Calculated properties

crystal	space group	system	functional	remark	calculated lowest direct bandgap [eV]
ScInN2	#31	-	HSEsol	-	2.514
YAl2GaN4	Pm	-	r²SCAN0	-	4.924
TiSn3S3Se5	#156	+1.6% uniaxial strain along [1-100], other dimensions held	HSE06+D3(BJ)	doubtful: the cells may differ in a second way, such as a distortion that only some of them made, so their differences needn't come from the stated change	1.141
LiLa2AuO2Se2	P-4m2	+2.4% biaxial strain in the (001) plane	HSE06	-	2.090
Sr2CaSb2	#36	-	r2SCAN	-	1.637
BSi2As	I-42d	-	PBE0	-	1.273
Al4P3As	#160	at 6 GPa	DD-RSH-CAM	-	3.076
BaSr2S3	#71	-	HSEsol	-	2.658